First-principles data

Mg2Sn, (111) thin film, ~12 Å thick by DFT-r2SCAN → ionization potential 3.5 eV
PdTa2N3Br3 (Cm) by PBE+D3(BJ) → mean electron effective mass 2.39 electron masses
Sr2ZrNbO6 (Fm-3m) by DFT-PBEsol → volume 13 Å³ per atom
Ga2Al3As5(100) (I-4m2), 4.1 Å thick film by DFT-PBE → calculated band gap 1.8 eV